Simulation summary

crystal  space group  method  computed E_gap [eV]
HfOTe  P3m1  r2SCAN+rVV10  0.00